According to DFT-HSE06, an O vacancy with added N near the interface of amorphous Al2O3 on amorphous InGa3Zn2O8 (1.2 Å into the amorphous Al2O3 from interface 1) (remark: one site in one model; shallow levels aren't counted; includes a wider rearrangement of the stack; a charge that is stable in HSE06 wasn't tried in r2SCAN) has a stable charge with the Fermi level at the VBM of amorphous InGa3Zn2O8 of 3 e and a stable charge with the Fermi level at the CBM of amorphous InGa3Zn2O8 of -1 e.